Calculated properties

Calculations on a random alloy of In1.792La0.208O3 (Ia-3) with DFT-r2SCAN yield a volume of 13.6 Å³ per atom.
With DFT-HSE06, we obtain for a pair made of P incorporated on the Si sublattice and interstitial H in zinc-blende Si0.5Ge0.5 (ordered alloy phase) (remark: shallow levels aren't counted) a lowest stable charge of 0 e.
Calculations on the (101) surface plane of Ti(AsO4)F (C2/c) (terminated by 0.5 F (out of TiAsF) over O, O, TiAsF0.5 (out of TiAsF) and O, from the bulk band edges) with DFT-r2SCAN yield an ionization potential of 9.64 eV.
Calculations on La incorporated on the Ba sublattice in BaMg5Bi4 (P-3m1) with r2SCAN+rVV10 with HSE06 band edges yield a transition level above valence band (+1/0) of 0.58 eV and a transition level below conduction band (+1/0) of 0.01 eV.